Calculated properties

compound; case; functional; remark; result
hydroxylated monoclinic HfO2(-111), with 2.3 terminal OH and 2.3 bridging OH per nm²; "band of the bend of OH bonded to two Hf (mixed with the bend of CH bonded to two C and Ru; the 2nd highest in wavenumber of 4 such; one mode per cell) at the reacting site after the step O-H* + RuCp2 → O-Ru(C5H5)* + CpH, 1.3 nm² cell"; r²SCAN+rVV10; "such values missed their lab check in r2SCAN+rVV10; the product may have lower forms"; "harmonic normal-mode frequency 904 cm⁻¹; ω_harm (D in place of H) 659 cm⁻¹"
α-cristobalite SiO2(101) with 4.9 F per nm²; recoil ejection of Si from the surface, kick along the outward normal to the Si atom, which has 4 Si-O bonds to the surface and lies 2.44 Å below the highest atom, 1.63 nm² cell at 0 K; r²SCAN molecular dynamics; "not checked against measurements; it probably has to squeeze past another atom"; "threshold energy for recoil ejection 30.9 eV; minimum recoil energy for ejection over the removal energy at frozen geometry 1.43"